Computed values

| Crystal | Space group | Case | Functional | Net moment [μB/atom] |
|---|---|---|---|---|
| W2CoAl5 | P4/mmm, No. 123 | +1.5% strain along [100], no Poisson relaxation | DFT-PBE | 0.21 |